Computed values

1. Sc2Co3Ru [P6_3/mmc]: r²SCAN mean Bader basin volume (Sc) 10.6 Å³, mean Bader basin volume (Co) 14.8 Å³, mean Bader basin volume (Ru) 20.3 Å³
2. LiTl3Pu2S6 [C2/m]: r2SCAN+rVV10 mean Bader basin volume (Li) 4.2 Å³, mean Bader basin volume (Tl) 29.0 Å³, mean Bader basin volume (Pu) 18.7 Å³, mean Bader basin volume (S) 28.9 Å³
3. TcC5O5Br [Pnma]: r2SCAN+rVV10 mean Bader basin volume (Tc) 12.9 Å³, mean Bader basin volume (C) 10.0 Å³, mean Bader basin volume (O) 19.1 Å³, mean Bader basin volume (Br) 37.3 Å³
4. Eu2BiNbO6 [C2/m]: r²SCAN mean Bader basin volume (Eu) 18.2 Å³, mean Bader basin volume (Bi) 17.4 Å³, mean Bader basin volume (Nb) 9.1 Å³, mean Bader basin volume (O) 13.8 Å³
5. ZrPdP [Pnma]: r²SCAN mean Bader basin volume (Zr) 13.8 Å³, mean Bader basin volume (Pd) 16.6 Å³, mean Bader basin volume (P) 17.4 Å³
6. ZrSn2Br8 [C2/m]: r2SCAN+rVV10 mean Bader basin volume (Zr) 12.9 Å³, mean Bader basin volume (Sn) 24.0 Å³, mean Bader basin volume (Br) 36.8 Å³
7. LaAgMgFeO6 [Pc]: r2SCAN+U mean Bader basin volume (Ag) 13.8 Å³, mean Bader basin volume (La) 17.4 Å³, mean Bader basin volume (Mg) 5.2 Å³, mean Bader basin volume (Fe) 7.0 Å³, mean Bader basin volume (O) 12.8 Å³
8. Pd5Zn [R32]: r²SCAN mean Bader basin volume (Pd) 15.4 Å³, mean Bader basin volume (Zn) 11.3 Å³
9. LaRh4Ir2 [I4/mmm]: r²SCAN mean Bader basin volume (La) 17.9 Å³, mean Bader basin volume (Rh) 15.7 Å³, mean Bader basin volume (Ir) 17.0 Å³
10. Rh2PtGa2 [P-3m1]: r²SCAN mean Bader basin volume (Rh) 17.6 Å³, mean Bader basin volume (Pt) 19.5 Å³, mean Bader basin volume (Ga) 10.7 Å³
11. Ba2Y3Sn4 [P21/c]: r²SCAN mean Bader basin volume (Ba) 29.3 Å³, mean Bader basin volume (Y) 19.6 Å³, mean Bader basin volume (Sn) 44.2 Å³
12. SrLaZn4 [Imm2]: r²SCAN mean Bader basin volume (Sr) 19.7 Å³, mean Bader basin volume (La) 24.9 Å³, mean Bader basin volume (Zn) 23.2 Å³
13. AgIn6Ga3 [P2_1/c]: r²SCAN mean Bader basin volume (Ag) 22.0 Å³, mean Bader basin volume (In) 25.0 Å³, mean Bader basin volume (Ga) 20.8 Å³
14. TiMo2Ga2 [P4/mbm]: r²SCAN mean Bader basin volume (Ti) 11.0 Å³, mean Bader basin volume (Mo) 18.0 Å³, mean Bader basin volume (Ga) 14.8 Å³
15. Sc4CS [Imma]: r²SCAN mean Bader basin volume (Sc) 16.6 Å³, mean Bader basin volume (C) 24.6 Å³, mean Bader basin volume (S) 25.4 Å³
16. ordered Ta0.5Nb0.5B [Amm2]: r²SCAN mean Bader basin volume (Ta) 13.2 Å³, mean Bader basin volume (Nb) 12.7 Å³, mean Bader basin volume (B) 9.7 Å³
17. Rb2GeW3O12 [C2]: r²SCAN mean Bader basin volume (Rb) 28.3 Å³, mean Bader basin volume (Ge) 5.8 Å³, mean Bader basin volume (W) 8.8 Å³, mean Bader basin volume (O) 14.4 Å³
18. Hf2AsP [R3m]: r²SCAN mean Bader basin volume (Hf) 14.0 Å³, mean Bader basin volume (As) 24.8 Å³, mean Bader basin volume (P) 22.2 Å³
19. Ca3Ag9In2 [Immm]: r²SCAN mean Bader basin volume (Ca) 15.1 Å³, mean Bader basin volume (Ag) 24.0 Å³, mean Bader basin volume (In) 23.6 Å³
20. YScHf2P4 [P2/m]: r²SCAN mean Bader basin volume (Y) 14.1 Å³, mean Bader basin volume (Sc) 10.9 Å³, mean Bader basin volume (Hf) 13.4 Å³, mean Bader basin volume (P) 25.4 Å³
21. Mn3Si5 [P-4n2]: r²SCAN mean Bader basin volume (Mn) 11.0 Å³, mean Bader basin volume (Si) 12.4 Å³
22. Ba2TiSnO6 [Fm-3m]: r²SCAN mean Bader basin volume (Ba) 20.9 Å³, mean Bader basin volume (Ti) 6.9 Å³, mean Bader basin volume (Sn) 9.7 Å³, mean Bader basin volume (O) 12.6 Å³
23. Ti2CoCu [P4/mmm]: r²SCAN mean Bader basin volume (Ti) 10.5 Å³, mean Bader basin volume (Co) 17.4 Å³, mean Bader basin volume (Cu) 17.3 Å³
24. Y2Rh2Sn3 [C2/m]: r²SCAN mean Bader basin volume (Y) 16.4 Å³, mean Bader basin volume (Rh) 23.4 Å³, mean Bader basin volume (Sn) 24.0 Å³